DFT results

Calculations on a neutral W vacancy in WSSe (P-3m1) (24-atom cell) with PBE+D3(BJ) yield a mean outward shift of the defect site's first shell of neighbours of -0.028 Å and a largest shift of a host atom of 0.123 Å.
Calculations on a neutral Pb vacancy (site 1 of 4) in Pb4SnS4Te (Cm) (30-atom cell) with DFT-PBEsol yield a mean outward shift of the defect site's first shell of neighbours of 0.054 Å and a largest shift of a host atom of 0.177 Å.
Calculations on the point defect Ni$_\text{Si}^{0}$ (6-fold site) in NiPdSi$_2$ (P2$_1$/m) (simulation box of 32 atoms) with DFT-PBE yield a mean outward shift of the defect site's first shell of neighbours of 0.125 Å and a largest shift of a host atom of 0.236 Å.
Calculations on the point defect Ga$_\text{P}^{0}$ in AlGaPSb (R3m) (simulation box of 28 atoms) with DFT-PBE yield a mean outward shift of the defect site's first shell of neighbours of 0.043 Å and a largest shift of a host atom of 0.109 Å.
With DFT-r2SCAN, we obtain for the point defect V$_\text{Y}^{0}$ in In$_3$YN$_4$ (Pm-3m) (simulation box of 32 atoms) a mean outward shift of the defect site's first shell of neighbours of 0.063 Å and a largest shift of a host atom of 0.067 Å.
With DFT-r2SCAN, we obtain for the point defect V$_\text{Te}^{0}$ (next to 3 Pb and 3 Sn) in SnCdPbTe$_3$ (P3m1) (simulation box of 24 atoms) a mean outward shift of the defect site's first shell of neighbours of -0.136 Å and a largest shift of a host atom of 0.379 Å.
With DFT-r2SCAN, we obtain for the point defect V$_\text{Se}^{0}$ (site 1 of 2) in Al$_2$GaInSe$_6$ (R3) (simulation box of 30 atoms) a mean outward shift of the defect site's first shell of neighbours of -0.022 Å and a largest shift of a host atom of 1.306 Å.
With DFT-PBE, we obtain for the point defect V$_\text{Si}^{0}$ (site 2 of 2) in ZrHfSi$_2$O$_8$ (I-4m2) (simulation box of 36 atoms) a mean outward shift of the defect site's first shell of neighbours of 0.073 Å and a largest shift of a host atom of 0.111 Å.
Calculations on the point defect V$_\text{Br}^{0}$ in BeBr$_2$ (beryllium bromide) (Ibam) (simulation box of 30 atoms) with PBE+D3(BJ) yield a mean outward shift of the defect site's first shell of neighbours of 0.010 Å and a largest shift of a host atom of 0.342 Å.
Calculations on the point defect V$_\text{C}^{0}$ in NbZrCN (R3m) (simulation box of 28 atoms) with DFT-r2SCAN yield a mean outward shift of the defect site's first shell of neighbours of 0.113 Å and a largest shift of a host atom of 0.131 Å.
Calculations on the point defect V$_\text{In}^{0}$ (4-fold site) in In$_5$CuO$_8$ (F-43m) (simulation box of 28 atoms) with DFT-PBE yield a mean outward shift of the defect site's first shell of neighbours of 0.138 Å and a largest shift of a host atom of 0.141 Å.
With DFT-r2SCAN, we obtain for a neutral Zn vacancy (site 3 of 3) in Zn6Te5Se (P31m) (36-atom cell) a mean outward shift of the defect site's first shell of neighbours of -0.128 Å and a largest shift of a host atom of 0.152 Å.
Calculations on the point defect V$_\text{W}^{0}$ (site 1 of 2) in Mo$_2$W$_2$S$_7$Te (P3m1) (simulation box of 36 atoms) with r²SCAN+D3(BJ) yield a mean outward shift of the defect site's first shell of neighbours of 0.027 Å and a largest shift of a host atom of 0.323 Å.
Calculations on the point defect Al$_\text{Co}^{0}$ in AlCo$_2$Nb (P4/mmm) (simulation box of 32 atoms) with DFT-PBE yield a mean outward shift of the defect site's first shell of neighbours of 0.045 Å and a largest shift of a host atom of 0.127 Å.
Calculations on the point defect V$_\text{Co}^{0}$ in full-Heusler Co$_2$MnGe (simulation box of 32 atoms) with DFT-PBE yield a mean outward shift of the defect site's first shell of neighbours of -0.091 Å and a largest shift of a host atom of 0.111 Å.
With DFT-PBE, we obtain for the point defect V$_\text{O}^{0}$ in GaInO$_3$ (R-3) (simulation box of 40 atoms) a mean outward shift of the defect site's first shell of neighbours of -0.040 Å and a largest shift of a host atom of 0.458 Å.